First-principles data

Q: What does PBEsol on HSE06 geometries give for W on Hf's site next to a vacancy of Hf in monoclinic HfO2 (space group P21/c) (charge -3, spin 1/2, about C1 symmetry, nucleus: O with 1 W at 1.96 Å and 2 Hf at 2.09 to 2.15 Å, 1.96 Å from the atom with the most spin)?
A: The ¹⁷O A<sub>iso</sub> is 0.31 MHz, the ¹⁷O anisotropic hfi parameter (A∥ − a)/2 is -5.41 MHz, the quadrupolar coupling constant χ of oxygen-17 is -2.62 MHz and the ∫(ρ↑ − ρ↓) dV over the atom's Voronoi cell is 0.049 electrons.

Task: estimate the r2SCAN on HSE06 geometries result for C on O's site next to interstitial Cu in alpha-Al2O3 (space group R-3c) (charge +1, spin 1, about C1 symmetry, nucleus: O with 4 Al at 1.92 to 2.07 Å and 1 Cu at 2.10 Å, 2.8 Å from the atom with the most spin) (remark: in a test radical the isotropic part was over 25% off the all-electron value).
Answer: ¹⁷O A<sub>iso</sub> -20.6 MHz and ¹⁷O anisotropic hfi parameter (A∥ − a)/2 -4.90 MHz